- sinoite (Si2ON2), potassium interstitial (K_i), atoms exchanged with reservoirs of the pure elements: HSE06 (remark: a lower state may be missing; not checked against measurements) formation energy with the Fermi level at midgap 0.45 eV, favoured charge state with the Fermi energy at the middle of the band gap 1 e, formation energy at the VBM for charge state +1 -2.85 eV
- an N dangling bond (backed by two Si) near the interface of nitrided SiO2 on Si(110), 0.2 Å into the Si from interface 2: HSE06 (remark: one site in one model; the defect moves or rebonds away from this site; this method failed its lab check) (+1/0) charge transition level above the Si VBM 0.59 eV, separation of the Si conduction-band bottom from the +1/0 charge-state transition level, E_CBM − ε 0.54 eV, thermodynamic transition level ε(+1/0) relative to the valence band maximum of amorphous SiO2 4.23 eV, Ec − E(+1/0), amorphous SiO2 3.24 eV
- glassy InGaZnO4, Zn atom (neighbours O at 1.94, 2.00 and 2.00 Å; H at 1.61 Å; nearest metal Ga at 2.81 Å; 1.61 Å from the defect) at an O vacancy holding one H (charge -1; as H on metal; the missing O was bonded to 1 In, 1 Ga and 1 Zn; nearest metals In at 1.6 Å, Ga at 1.7 Å, Zn at 2.5 Å, Zn at 2.7 Å and Ga at 3.7 Å): HSE06 ΔSCF on r²SCAN geometries (remark: not checked against measurements; a learned potential made the glass; metals trap two of the electrons, and in HSE06 such forms are almost never as stable as charge +1; without the cell's charged background, about 0.2 eV higher per unit of positive charge) ΔBE(Zn 2p) relative to the Zn mean in the defect-free film 0.26 eV
- conversion of adsorbed TiCl2 and adsorbed hydrogen into adsorbed TiCl and adsorbed HCl on N/Ti-terminated TiN(100): optB88-vdW//rev-vdW-DF2 (remark: the same calculation in rev-vdW-DF2 missed its lab check; the saddle is only one stage's, and another may be higher; freeing the products takes more than this barrier; DFT didn't follow the whole path; a reactant or product has no intact minimum) barrier height from the separately adsorbed reactants 2.82 eV
- solid Ti(C15H28N3)(NMe2)3 (C15H28N3 has SMILES CN(C)C(=NC1CCCCC1)[N-]C1CCCCC1), molecular crystal, space group P21/c, 4 formula units per primitive cell: rev-vdW-DF2 (remark: this method missed its lab check on differences between like compounds) ΔZPE of sublimation -3.8 kJ mol⁻¹
- gaseous AlCl(NHMe), name: chloro(methylamido)aluminium: ωB97X-D3(BJ) zero point energy (ZPE) 1.528 eV, lowest harmonic frequency 123 1/cm, highest harmonic frequency 3621 1/cm
- second transition state in the aqueous cleavage of the Sn-O bond of Sn(OH)3-OIn(OH)2(H2O) (a cluster model of an oxide of In, Ga, Zn or Sn, such as IGZO or ITO) by HF, 3 further explicit waters, etchant at 1 mol/L, a path on which the metal first binds the new group; at this point: Sn-O breaks: B3LYP-D4/C-PCM tin–oxygen separation along the bond to the leaving group 3.053 angstrom, absolute value of the imaginary frequency 108 1/cm
- surface reaction TiBr4* → TiBr3* + Br* on the Al-terminated γ-TiAl(110) surface: optB88-vdW//rev-vdW-DF2 (remark: this method puts whole depositions too far uphill) energy change of the surface reaction, each species adsorbed on its own 0.27 eV